First-principles data

AgAsO3 (R-3, rhombohedral), point defect As_{i}^0, 30 atoms per supercell, pure elements as reference; r²SCAN+D3(BJ)-ATM (remark: doubtful: it includes the strain energy of another functional's geometry); E_f: 3.0 eV
Zr2PtGa2 (P4/mbm, tetragonal), point defect H_{i}^0, 30 atoms per supercell, pure elements as reference; DFT-r2SCAN; E_f: -0.3 eV
InSnSe3, neutral Sn vacancy in a sheet, 30-atom cell, from the pure elements; DFT-PBEsol; E_f: 1.4 eV
CaFe2SiP (I4mm, tetragonal), point defect V_{Ca}^0, 25 atoms per supercell, pure elements as reference; MS1 (remark: doubtful: it includes the strain energy of another functional's geometry); E_f: 1.7 eV
TaRhP (P31m), neutral C interstitial, 27-atom cell, from the pure elements; r²SCAN+SOC (remark: doubtful: it includes the strain energy of another functional's geometry); E_f: 2.0 eV
GaAl5N3As3 (P1, triclinic), point defect V_{N}^0 (site 1 of 3), 24 atoms per supercell, pure elements as reference; DFT-HSE06 (remark: doubtful: it includes the strain energy of another functional's geometry); E_f: 2.5 eV
In3PAs2 (P3m1), neutral In vacancy (site 6 of 6), 48-atom cell, from the pure elements; DFT-HSE06 (remark: doubtful: it includes the strain energy of another functional's geometry); E_f: 4.4 eV
Y4GaTeSe2 (P2/m, monoclinic), point defect V_{Te}^0, 32 atoms per supercell, pure elements as reference; vdW-DF3-opt2 (remark: doubtful: it includes the strain energy of another functional's geometry); E_f: 3.6 eV
Cu2HgSnS2Te2 (C2, monoclinic), point defect Cu_{i}^0, 32 atoms per supercell, pure elements as reference; SevenNet-0 (machine-learned potential); E_f: 0.6 eV
MnS2O6F2 (manganese(II) fluorosulfate) (P-3, trigonal), point defect V_{S}^0, 33 atoms per supercell, pure elements as reference; DFT-r2SCAN (remark: doubtful: it includes the strain energy of another functional's geometry); E_f: 10.1 eV
Sc5Si2Te (Fmmm, orthorhombic), point defect Si_{Te}^0, 32 atoms per supercell, pure elements as reference; DFT-HSE06 (remark: doubtful: it includes the strain energy of another functional's geometry); E_f: 0.7 eV
TaIrCoAl (R3m, rhombohedral), point defect Co_{Ir}^0, 32 atoms per supercell, pure elements as reference; SevenNet-l3i5 (machine-learned potential); E_f: 0.2 eV